{"compound": "tetragonal Ba4AgIn", "space_group": "P4/mmm, no. 123", "method": "r2SCAN meta-GGA", "Ag local moment [μ_B]": 0.04, "In local moment [μ_B]": 0.19}